Computed values

O-transfer step from adsorbed RuO4 to the Ru(10-11) surface, RuO4* → RuO3* + O* by harmonic transition-state theory on optB88-vdW//rev-vdW-DF2 (remark: the same calculation in rev-vdW-DF2 missed its lab check on barriers; it probably has a faster way to split) -> decadic logarithm of the forward rate coefficient in s⁻¹ at 200 °C 11.1, decadic logarithm of the forward rate coefficient in s⁻¹ at 300 °C 11.3, decadic logarithm of the forward rate coefficient in s⁻¹ at 400 °C 11.5, log10 of the reverse reaction rate per site in s⁻¹ at unit coverages and 300 °C 7.9, log10 of the reactive uptake coefficient per gas-surface collision at T = 300 °C 0.0
elementary step Zn(C2H5)2* → Zn(C2H5)* + C2H5* on Mo(110) at an F precoverage of 10.7 nm⁻², in-plane cell area 1.12 nm² by harmonic transition-state theory on r2SCAN+rVV10//rev-vdW-DF2 (remark: the same calculation in rev-vdW-DF2 missed its lab check on clean surfaces' barriers; the layer rearranges into a higher form than its reference, and a lower one may exist; an adsorbed state may be short-lived; the layer has a lower arrangement that the search missed; no saddle, as the path falls straight to the products; may be too fast, as any rise to the separated fragments isn't counted) -> decadic logarithm of the forward rate coefficient in s⁻¹ at 200 °C 11.2, decadic logarithm of the forward rate coefficient in s⁻¹ at 300 °C 11.4, decadic logarithm of the forward rate coefficient in s⁻¹ at 400 °C 11.5
the reaction cyclo[CCH2CH2CH(O)CHCH2CH2CH]* + O* → cyclo[CCH(O)CH2CH2CCHCH2CH2]* + OH* on Rh(111) by harmonic transition-state theory on optB88-vdW//rev-vdW-DF2 (remark: the same calculation in rev-vdW-DF2 missed its lab check on barriers) -> lg(kf/s⁻¹) at 200 °C, site-normalised, unit coverages 1.9, lg(kf/s⁻¹) at 300 °C, site-normalised, unit coverages 3.9, lg(kf/s⁻¹) at 400 °C, site-normalised, unit coverages 5.3, log10 of the reverse reaction rate per site in s⁻¹ at unit coverages and 300 °C 2.7